| Compound | Symmetry | Case | Functional | Remark | Result |
|---|---|---|---|---|---|
| ionizing collision of an electron with a free Si2H4 molecule producing Si2H3 + H⁺ + 2e | - | parent molecule: disilene | r²SCAN-D4//ωB97X-D3(BJ) | not checked against measurements | reaction threshold energy from thermochemistry at 0 K 16.91 eV |
| dissociative electron attachment to gas-phase SnF2Cl2 yielding Cl⁻ and SnF2Cl | - | - | B2GP-PLYP-D3(BJ)//ωB97X-D3(BJ) | not checked against measurements | reaction threshold energy from thermochemistry at 0 K 0.00 eV |
| CuAu-type InGaAs2 | - | missing indium atom, chemically ordered alloy, most stable configuration at every charge state | HSE | not checked against measurements | P_min (q = -2, EF at VBM), lowest principal value of the elastic dipole tensor Pij (P > 0 for expansion) -17.8 eV; intermediate principal value of the elastic dipole tensor (positive = expansive) for charge state -2, Fermi level at the VBM -9.7 eV; largest elastic dipole eigenvalue at charge -2, Fermi energy at the valence-band maximum (positive if the lattice expands) -3.2 eV |
| MoF5 on Mo(110) with 23.2 preadsorbed B atoms per nm² | - | cell cross-section 1.12 nm^2 | r²SCAN+rVV10//rev-vdW-DF2 | the same calculation in rev-vdW-DF2 missed its lab check on clean surfaces; a ligand has nearly left the adsorbed molecule | adsorption energy E_ads (negative = bound) -2.23 eV |
| OH-terminated α-cristobalite SiO2(101) with 4.9 single Si-OH groups per nm² | - | band of the bend of OH bonded to Si (the highest in wavenumber of 3 such; one mode per cell) at the reacting site after the step O-H* + Hf(OMe)4 → O-Hf(OMe)3* + MeOH, supercell cross-section 1.6 nm² | rev-vdW-DF2 | not checked against measurements; the product may have lower forms | IR intensity per cell from the dynamic dipole normal to the surface 1.0 km/mol |
| reaction of adsorbed N,N'-diisopropylacetamidinate with adsorbed H2O to give adsorbed N,N'-diisopropylacetamidine and adsorbed OH on Co(0001) | - | HiPr-amd: N,N'-diisopropylacetamidine, iPr-amd: N,N'-diisopropylacetamidinate | optB88-vdW//rev-vdW-DF2 | the same calculation in rev-vdW-DF2 missed its lab check | activation energy relative to the separately adsorbed reactants 0.34 eV |
| gas-phase dissociative electron attachment e⁻ + InH2Et → InH2⁻ + C2H5 | - | - | ωB97M-V//ωB97X-D3(BJ) | not checked against measurements | reaction threshold energy from thermochemistry at 0 K 1.15 eV |
| elementary step SiH3OCH(CH2N(CH3)2)(CH3)* → SiH2OCH(CH2N(CH3)2)(CH3)* + H* on NiSi(111) with mixed Ni/Si termination | - | - | harmonic transition-state theory on optB88-vdW//rev-vdW-DF2 | the same calculation in rev-vdW-DF2 missed its lab check on barriers; the saddle has no imaginary mode on a rigid slab; it probably has a faster way to split; DFT didn't follow the whole path | log10 of the rate constant of the forward reaction in s⁻¹ at 200 °C 2.7; log10 of the rate constant of the forward reaction in s⁻¹ at 300 °C 4.4; log10 of the rate constant of the forward reaction in s⁻¹ at 400 °C 5.7; log10 of the backward rate constant in site⁻¹ s⁻¹ at 300 °C and unit coverages -3.1; log10 of the fraction of gas-phase collisions with the surface that lead to reaction at 300 °C -3.4 |
| Si dangling bond (three O back bonds) near the interface of SiO2 with the polar faces of 4H-SiC | - | 4.6 Å into the amorphous SiO2 from interface 1, the Si face, (0001), of 4H-SiC against SiO2, total charge 0, reaction: Si• + HF → Si-F + H | LC-ωPBE | one path at one site in one model; the released atom ends up bonded, not free; an end point may not be fully relaxed; more than one step, with one saddle converged; not checked against measurements | ΔETS vs. DB⁰ + HF(g) 0.87 eV |
| anatase TiO2 co-doped with 2 Sc and 1 W on Ti sites per 8 formula units | - | lowest-energy arrangement identified, unstressed, Cm, a ≤ b in the ideal anatase setting | DFT-LDA | not checked against measurements; functionals disagree on whether it's polar; includes local shifts around the defects | average a-axis polar displacement of titanium atoms 0.000 Å; average b-axis polar displacement of titanium atoms 0.023 Å; c component of the average Ti polar displacement 0.019 Å |
| 4H-SiC | P63mc, hexagonal | interstitial boron atom, 4H polytype, charge 0, spin 1/2, about Cs symmetry, nucleus: C with 1 B at 1.39 Å and 2 Si at 1.77 Å, with the most spin | r²SCAN on HSE06 geometries | this charge is never the stable one; in a test radical the isotropic part was over 25% off the all-electron value | isotropic ¹³C hyperfine coupling constant 92.1 MHz; ¹³C anisotropic hyperfine parameter b (A∥ = a + 2b) 45.7 MHz |
| loss of the CH3C(O)CHC(CH2)O ligand from Cu(CH3C(O)CHC(CH2)O)* to the Cu(111) surface, leaving Cu* | - | - | harmonic transition-state theory on RPBE//rev-vdW-DF2 | - | log10 of the rate constant of the forward reaction in s⁻¹ at 200 °C 5.7; log10 of the rate constant of the forward reaction in s⁻¹ at 300 °C 7.0; log10 of the rate constant of the forward reaction in s⁻¹ at 400 °C 7.8; log10 of the backward rate constant in site⁻¹ s⁻¹ at 300 °C and unit coverages 11.8 |
| pristine amorphous Al2O3 | - | reaction [C4H12NSi]* + Hf(NMe2)4 → NMe2* + [C4H12NSi]Hf(NMe2)3* (Hf(NMe2)4 = tetrakis(dimethylamido)hafnium) at a full inhibitor layer of (dimethylamino)trimethylsilane (bound by SiMe3(NMe2) → SiC4H12N* + CH3*; 0.9 per nm²), simulation cell cross-section 1.11 nm² | r²SCAN+rVV10 | not checked against measurements; one patch of a glass that a learned potential made | ΔE_rxn (separated reactants → adsorbed products) -0.98 eV |
| am-InGaZnO4 | - | O atom (bonded to 1 In, 2 Ga and 2 Zn; 3.25 Å from the defect) at interstitial H (charge +1; as a hydroxyl; nearest metals Zn at 2.3 Å, In at 2.5 Å, Zn at 2.6 Å, Ga at 2.6 Å and Zn at 2.8 Å) | HSE06 on r²SCAN geometries | such values missed their lab check; a learned potential made the glass | electric quadrupole coupling constant C_Q of the O-17 nucleus 2.40 MHz |
| 64° asymmetrical (7 -5 10)//(3 -1 22) boundary in C11b-structured MoSi2 | - | - | RPBE | not checked against measurements | GBE 2.1 J/m2 |
| gaseous TiF(NH3)⁺ | - | triplet, cation of: amminefluorotitanium | ωB97X-D3(BJ) | - | Hirshfeld charge on Ti 0.90 e; Hirshfeld charge on F -0.26 e; stockholder (Hirshfeld) charge on the ammine group 0.36 e; Ti Hirshfeld spin population 1.93; F Hirshfeld spin population 0.03; NH3 Hirshfeld spin population 0.05 |
| decomposition of chemisorbed or physisorbed HCHO to surface-bound CH2 and O on N/Ti-terminated TiN(100) | - | - | harmonic transition-state theory on rev-vdW-DF2 | this method missed its lab check on barriers; the barrier may be too low, as DFT didn't follow the whole path | log10 of the rate constant of the forward reaction in s⁻¹ at 200 °C 2.7; log10 of the rate constant of the forward reaction in s⁻¹ at 300 °C 4.6; log10 of the rate constant of the forward reaction in s⁻¹ at 400 °C 5.9; log10 of the backward rate constant in site⁻¹ s⁻¹ at 300 °C and unit coverages 5.9; log10 of the fraction of gas-phase collisions with the surface that lead to reaction at 300 °C -1.8 |
| 180° DW on (10-10) in wurtzite-type AlN | - | m-plane IDB*, +1% basal-plane biaxial strain | r²SCAN | not checked against measurements | domain wall energy density 233.3 mJ/m²; DW migration barrier (whole wall, one step) 482.3 mJ/m²; ΔP across the domain wall 260.1 μC cm⁻² |
| W5Si3 | I4/mcm | off-center N on Si's site, the 4a Si site | r²SCAN | - | point-defect relaxation volume from a 192-site supercell calculation 0.9 Å3; shortest defect–W distance 2.00 Å; off-center displacement of the N defect atom 1.18 Å; net atomic charge of the N defect atom from Bader analysis -1.41 e |
| SnS-structured monolayer GeS | - | initially polar structure relaxed at +4% armchair strain and fixed zigzag cell length | GGA-PBEsol | not checked against measurements | normal component of the 2D stress tensor along armchair (tension-positive convention) 0.80 N/m; zigzag 2D stress σ_zig (positive = tensile) 0.98 N/m |
| organosilicate glass (SiCOH) with 25% of the bridging O atoms replaced by CH2 (Si32C16O48H32 supercell) | - | reaction Si-O + HF → Si-F + H-O of one molecule with one Si-O bond, attack at the Si of one SiO4 unit, 1.63 Å bond taken as typical, leaving O shared by 2 Si with a bridging angle of 128° | rev-vdW-DF2 on r²SCAN+rVV10 geometries | barely checked against measurements; the glass is a bond-switching model; probably about 0.2 eV too low, to judge by coupled cluster on molecules | saddle-point energy (isolated molecule + pristine glass taken as zero) 1.10 eV; reaction barrier measured from the molecule's most stable state beside the bond 1.45 eV |
| amorphous In-Ga-Zn-O (In:Ga:Zn = 10:1:1) | - | O atom (bonded to 2 In and 1 Ga; 3.94 Å from the defect) at an O vacancy holding one H (charge -1; as H on metal; the missing O was bonded to 3 In; nearest metals In at 2.1 Å, In at 2.2 Å, In at 2.3 Å, In at 2.6 Å and In at 3.6 Å) | HSE06 on r²SCAN geometries | such values missed their lab check; a learned potential made the glass; it may ionize in a larger cell; metals trap two of the electrons, and in HSE06 such forms are almost never as stable as charge +1 | electric quadrupole coupling constant C_Q of the O-17 nucleus 5.25 MHz |
| the gas-phase reaction HfCp2Cl2 + SiF(OH)(OSiH3)2 → Hf(OSiF(OSiH3)2)Cp2Cl + HCl | - | second reactant: a molecular model of a silanol beside a fluoride; surface modeled: silica | ωB97X-D3(BJ) | - | bond length r(Hf–Cl) (reactant 1, reacting bond) 2.41 Å; Hf–Cl Mayer bond order in the first reactant (reacting bond) 1.03; Hirshfeld atomic charge on hafnium in reactant 1 0.51 e; internuclear distance of the reacting H–O bond in the second reactant 0.96 Å; second-reactant Mayer bond order for the H–O bond that undergoes reaction 0.93 |
| monoclinic (P21/c) Hf0.5Zr0.5O2 with Ti on 6.25% of the cation sites | - | clamped to the polar phase's (001) plane at +2% biaxial strain, in its own lowest orientation, one quasi-random Hf15Zr15Ti2O64 cell | r²SCAN+rVV10 | - | ECN(O) 3.4; average first-shell bond length of O 2.123 Å |
| otherwise hydrogen-terminated silicon (001)-(2×1) with one germanium atom just below the adsorption site | - | reaction SiH2Cl2(g) → SiH2Cl* + Cl* (dissociative adsorption) at the two atoms of one dimer (bare Si and bare Si), periodic surface cell, 2.36 nm² | rev-vdW-DF2//r²SCAN+rVV10 | r2SCAN+rVV10 missed its lab check on barriers | Ea from the adsorbed state 0.09 eV; apparent barrier referenced to separated reactants -0.30 eV; activation energy for the back reaction 1.93 eV; ΔE‡_overall, largest rise from any state to a subsequent one 0.09 eV |
| gaseous SbH2(vinyl) | - | name: dihydrido(vinyl)antimony | ωB97M-V//ωB97X-D3(BJ) | - | cation relaxation energy (E_rearranged − E_neutral geometry) -1.92 eV |
| gaseous SbH2(SiH3) | - | name: dihydrido(silyl)antimony | PBE0-D3(BJ)//ωB97X-D3(BJ) | not checked against measurements | IP_vert 9.22 eV; adiabatic ionization energy 8.55 eV |
| gaseous AlMe2(OH2) | - | name: aquadimethylaluminium | ωB97X-D3(BJ) | - | Hirshfeld charge on Al 0.23 e; Hirshfeld group charge of each methyl ligand -0.25 e; Hirshfeld charge on the aqua ligand 0.26 e; Al Hirshfeld spin population 0.76; Hirshfeld spin population ρ_spin of each coordinated methyl group 0.08; Hirshfeld spin population on the aqua ligand 0.06 |
| Cu2As | P4/nmm, tetragonal | (111) single crystal, transport along [1-10], fully diffuse surface scattering (p = 0) | r²SCAN + a Boltzmann size-effect model | not checked against measurements; its bulk resistivity comes from a calculation that missed its lab check | 295 K resistivity of a 5 nm-thick film 21.3 μΩ cm; 295 K resistivity of a 10 nm-thick film 16.6 μΩ cm; 295 K resistivity of a 20 nm-thick film 14.2 μΩ cm |
| Σ51 (117)[1-10] symmetric tilt grain boundary in diamond-cubic C | - | - | r²SCAN | not checked against measurements; a lower structure may exist | work of separation from the relaxed surface energies of the pristine crystal 8.06 J/m2 |
| an isolated pair of neutral Mo and Pt atoms | - | lowest electronic state found, head-on collision, by centre-of-mass energy | scalar-relativistic LDA | not checked against measurements | r_min(E = 300 eV) 0.956 Å; r_min(E = 1000 eV) 0.726 Å; r_min(E = 3000 eV) 0.532 Å |
| KIn4 | I4/mmm, tetragonal | r2SCAN-relaxed structure | GGA-PBEsol | - | ρλ along the a axis at constant λ 17.3 ×10⁻¹⁶ Ω m²; ρλ along the c axis at constant λ 45.2 ×10⁻¹⁶ Ω m²; ratio λ/⟨σ⟩ of mean free path to direction-averaged conductivity (constant λ) 21.8 ×10⁻¹⁶ Ω m² |